Simulation summary

tetragonal Ru3Sc4Si in P4/mmm, tetragonal, (110) slab, 6.9 Å film / HSE06 / calculated band gap: 0.00 eV
orthorhombic Al2GaIn2P3S3 in Pmm2, orthorhombic / DD-RSH-CAM / calculated band gap: 2.44 eV
tetragonal SiU3, (101) slab, 9.7 Å film / LDA / calculated band gap: 0.00 eV [expt.: bulk SiU3 (I4/mcm): band gap = 0 eV (metallic, no gap)]
Ba2ZnNAs in P21/m / HSE06 / calculated band gap: 1.34 eV
hexagonal AuIn2La6 in P-62m, hexagonal / HISS / calculated band gap: 0.00 eV
In2AlGaO6 in Cm / PBEsol+D3(BJ) / calculated band gap: 1.85 eV
tetragonal Hf2IrMn in P4/mmm, tetragonal, (110) slab, 11.2 Å film / HSE06 / calculated band gap: 0.00 eV
monoclinic I3Pt in C2/c, monoclinic / r2SCANh / calculated band gap: 0.99 eV
orthorhombic Cl3Cs2CuI3Mn in Fmm2, orthorhombic / GGA-PBEsol / calculated band gap: 0.21 eV
monoclinic Cr5MgSe5Te3 in Cm, monoclinic / r²SCAN / calculated band gap: 0.00 eV
tetragonal Br4ClCs2HfI in I4mm, tetragonal / GW (G0W0 from HSE06) / calculated band gap: 5.38 eV
orthorhombic B4HfNb2 in Immm, orthorhombic, (010) slab, 8.3 Å film / HSE06 / calculated band gap: 0.00 eV
trigonal AsHKNa in P3m1, trigonal / HSE06 / calculated band gap: 1.41 eV
trigonal CdSTe2Zn2 in P3m1, trigonal, (11-20) slab, 8.5 Å film / GGA-PBEsol / calculated band gap: 1.63 eV
orthorhombic AlN2Y in Pna2_1, orthorhombic, (010) slab, 14.0 Å film / GGA-PBEsol / calculated band gap: 2.17 eV
orthorhombic CoTa in Cmcm, orthorhombic / HISS / calculated band gap: 0.00 eV